When GaAl4BAs6 (space group Cm, no. 8) is calculated with r2SCAN+D3(BJ) (remark: doubtful), the mean electronic relative permittivity is 9.423 and the long-wavelength refractive index (mean over directions) is 3.070.
When rhombohedral potassium metaniobate (space group R3m, no. 160) (under biaxial strain of +1% in the (10-10) plane, other dimensions fixed) is calculated with HSE06, the theoretical smallest direct gap is 4.774 eV.
When Al2SeSI2 (space group P-1, no. 2) is calculated with LDA (remark: doubtful: it relaxed to a cell whose proportions differ from the given one's by over 8%), the mean electron effective mass is 0.47 m_e.
We ran HSEsol on NiPtAl2 (space group I-4m2, no. 119) and found that its lowest optical phonon at the zone centre (negative if imaginary) is 145.0 cm⁻¹.
We ran BLYP on SrO3 (space group Aea2, no. 41) (+3% [100]/[010] shear strain) and found that its mean electronic relative permittivity is 2.986 and its long-wavelength refractive index (mean over directions) is 1.728.
We ran PBEsol on TaCrC (space group P3m1, no. 156) and found that its elastic constant C13 is 144.4 GPa, its elastic constant C33 is 475.9 GPa, its elastic constant C44 is 110.3 GPa, its Poisson's ratio (Hill average) is 0.263, its longitudinal speed of sound in a polycrystal is 6.225 km/s and its transverse speed of sound in a polycrystal is 3.530 km/s.
When Mn3Ru (space group Pm-3m, no. 221) is calculated with PBEsol (remark: doubtful), the formation energy is 0.06 eV/atom.
We ran LDA on CsZnCdBO3Cl2 (space group R3, no. 146) and found that its formation energy is -1.91 eV/atom.
We ran HSE06 on Ca2FeO2F2 (space group I4/mmm, no. 139) and found that its net magnetic moment is 0.57 μB/atom.
We ran PET-OMat-S (machine-learned potential) on scheelite-type barium tungsten oxide (ε_biax = +1% in the (001) plane) and found that its volume is 17.9 Å³/atom.
When K2Li2ThS4 (space group C2/m, no. 12) is calculated with r²SCAN, the hole mass (harmonic mean over directions) is 3.957 m_e.
We ran PBEsol on Ag2GeO3 (space group P212121) and found that its volume is 14.0 Å³/atom.
When Ni5InP (space group P4/mmm, no. 123) is calculated with HSE12+SOC, the theoretical band gap is 0.00 eV.
We ran PET-OMat-S+D3(BJ) (machine-learned potential) on ZrPbO4 (space group I-4m2, no. 119) and found that its elastic constant C44 is 6.79 GPa and its Poisson's ratio (Hill average) is 0.428.
We ran MS-PBEl on SrAuAs (space group P-6m2) and found that its volume is 25.4 Å³/atom.
We ran HSE06 on K2Tl3InI6 (space group C2, no. 5) and found that its elastic Debye temperature is 103.0 K.